formula & symmetry & case & theory & remark & result \\
\hline
otherwise hydrogen-terminated Si(110) surface & - & band of the Si-Cl stretch of Cl bonded to Si (mixed with the motion of the slab's own bonds; one mode per cell) at the reacting site before the step Cl* + H* → HCl(g) (at two bonded surface atoms (Si-Cl and Si-H)), 1.3 nm² cell & GGA-PBEsol & - & band position (harmonic approximation) 500 1/cm \\
bare β-Si3N4(0001) & - & band of the rock of CH3 bonded to N (mixed with the rock of CH3 bonded to C; twist of CH2 bonded to C and N; the highest in wavenumber of 3 such; one mode per cell) at the reacting site after the step Hf(NEtMe)4 → Hf(NEtMe)3* + NEtMe*, 1.5 nm² cell & GGA-PBEsol & such values missed their lab check in r2SCAN+rVV10; the product may have lower forms & band position (harmonic approximation) 1197 1/cm \\
Ge(100)-(2×1), with one H on each dimer atom & - & band of the Ge-H stretch of GeH bonded to three Ge (one mode per cell) at the reacting site after the step Ge-H* + HfCl4 → Ge-HfCl3* + HCl, 1.3 nm² cell & GGA-PBEsol & the product may have lower forms & band position (harmonic approximation) 1976 1/cm \\
α-quartz SiO2 & P3221 & C on Si's site, charge +1, C1 symmetry, local vibrational mode: the 2nd highest of 2 & HSE06 at r2SCAN's lattice & its lab check passed, but had no case like this & harmonic wavenumber ν̃ 1548 1/cm \\
α-aluminum(III) oxide & - & nearest-neighbor Mg_Al–Hᵢ pair, charge +2, C1 symmetry, local vibrational mode: the highest of 3, mainly a stretch of O-H & HSE06 at r2SCAN's lattice & rough, as the stretch pulls hard on its neighbours & harmonic wavenumber ν̃ 3231 1/cm \\
4H-carborundum & - & nearest-neighbor C_Si–Mg_Si pair, 4H polytype, charge 0, C1 but nearly Cs symmetry, local vibrational mode: the 2nd highest of 4 & HSE06 at r2SCAN's lattice & the ground state's spin is unsure; may lie within the host's longitudinal optical band & harmonic wavenumber ν̃ 1006 1/cm \\
hydroxylated m-HfO₂(-111) with 2.3 terminal and 2.3 bridging OH groups per nm² & - & loss peak (mostly the bend of OH bonded to two Hf) in the infrared difference spectrum (after less before, reacting groups only, field normal to the surface, 20 cm-1 line width) of the step O-H* + HfCl4 → O-HfCl3* + HCl, 1.3 nm² cell & r2SCAN+rVV10 & such values missed their lab check in r2SCAN+rVV10; the product may have lower forms & band position (harmonic approximation) 1079 1/cm \\